Calculations on an In atom (bonded to 5 O; 3.96 Å from the defect) at interstitial H (charge +1; as a hydroxyl; nearest metals Zn at 2.4 Å, In at 2.6 Å, In at 2.8 Å, In at 2.8 Å and In at 3.4 Å) in In-Zn-O in the amorphous phase (In:Zn at. ratio 2:1) with r²SCAN (remark: not checked against measurements; a learned potential made the glass; includes a lasting rearrangement of the glass; without the cell's charged background, about 0.2 eV higher per unit of positive charge; with the core hole its sign may differ) yield an initial-state In 1s binding-energy shift (relative to its element's mean in the defect-free film) of 0.21 eV and an initial-state In 1s binding-energy shift (relative to the same atom without the defect) of 0.19 eV.

With r²SCAN, we obtain for an In atom (bonded to 6 O; 2.98 Å from the defect) at interstitial H (charge +1; as a hydroxyl; nearest metals In at 2.5 Å, In at 2.6 Å, Ga at 2.6 Å, In at 3.0 Å and In at 3.3 Å) in amorphous In-Ga oxide (In:Ga = 2:1) (remark: not checked against measurements; a learned potential made the glass; without the cell's charged background, about 0.2 eV higher per unit of positive charge; with the core hole its sign may differ) an initial-state In 1s binding-energy shift (relative to its element's mean in the defect-free film) of 0.21 eV and an initial-state In 1s binding-energy shift (relative to the same atom without the defect) of 0.07 eV.